Calculated properties

r2SCAN+U with 1.5 eV on Fe run on Fe2YO5 (P21/c), element: O, u: Fe 1.5 finished: surface V_O formation energy = 0.85 eV